First-principles data

formula & space group & case & theory & result \\
\hline
Ga₂CuPtSr & Cmme, no. 67 & Al_Ga defect (5-fold site), 1 in 12 & DFT-PBEsol & ΔE_sub 0.2 eV \\
SnGe3C2 & P3m1 & (11-20) surface, 5.4 Å film & DFT-PBEsol & calculated energy band gap 0.0 eV \\